At the r2SCAN+rVV10 level, CrTiBr₆ (P3̄1c) shows a ΔHf of -1.3 eV per atom. According to G0W0@r2SCAN (with r2SCAN's spin-orbit coupling added), Bi2Te3 (C2/m) has a minimum vertical band gap from one-shot GW with spin-orbit coupling of 0.29 eV and a theoretical ΔEg (direct minus fundamental, SOC-corrected G0W0) of 0.10 eV. According to HSE06, In3GeO6 (Cmc21) has a theoretical electronic band gap of 0.0 eV. At the r²SCAN level, Cuᵢ in wurtzite indium phosphide (remark: may include the filling of a band) shows a binding energy (BE) of one additional Cu atom of -1.97 eV. According to r2SCAN+U, BaNi4O8 (P-1) has a ΔHf of -1.3 eV per atom. According to r²SCAN, the (112̄0) facet of MnCo₃Si₄ (R3) has a surface formation energy of 2.1 J/m^2. At the r²SCAN level, G-phase Sc₆Ni₁₆Ge₇ (remark: the magnetic order is undecided) shows a maximum on-site magnetic moment of 0.04 Bohr magnetons, a μ_0M_s of 0.03 T, a magnitude of the spin polarization at the Fermi level of 1 % and an energy of the lowest non-ferromagnetic order relative to the ferromagnetic state of 3 meV per magnetic atom. According to r2SCAN+rVV10, CuHgInTe3 (I-42d) has a B0 of 49 GPa. According to r²SCAN, calcium zirconate (R3̄) has a shear modulus G of 63 GPa and a modulus of elasticity in tension of 164 GPa. Experiment gives CaZrO3 (Pnma) a Young's modulus of 180 GPa (ceramic). At the r²SCAN level, WNiB (Pnma) shows a net magnetic moment μ of 0.0 μB per atom. At the r²SCAN level, AgZnInTe₃ (C222₁) shows a B0 of 44 GPa. According to r2SCAN+rVV10, the (112̄0) facet of wurtzite gallium nitride has a surface formation energy of 2.2 J/m^2. According to r²SCAN, Cs₄Au₇Sn₂ (R3̄m) has a ρ of 8.69 g/cm^3, an energy relative to competing phases of -45 meV atom⁻¹, an E_coh per atom of 2.98 eV per atom and a D(EF) of 0.24 per eV per atom. According to r²SCAN, Sr12CaAu7 (R-3) has a net magnetic moment μ of 0.0 μB per atom. According to LDA against the same mixture relaxed again, Ta₂CuGa₃ (P6₃/mmc) (compare: mixture) has a LDA decomposition energy (compound minus competing-phase mixture) of -16 meV atom⁻¹. At the r²SCAN level, the (012) surface of W2Si (Fddd) shows a work function φ of 4.5 eV.